Simulation summary

ωB97X-D3(BJ) gives the gas-phase oxygen transfer Ir(acac)(cod) + N2O → IrO(acac)(cod) + N2 (acac: acetylacetonate, cod: 1,5-cyclooctadiene) an Ir Hirshfeld charge (first reactant) of 0.20 e, a N–O bond length (reacting bond, second reactant) of 1.18 Å, a Mayer bond order of the second reactant's reacting nitrogen–oxygen bond of 1.74 and a partial atomic charge (Hirshfeld) on the reacting nitrogen of the second reactant of 0.22 e.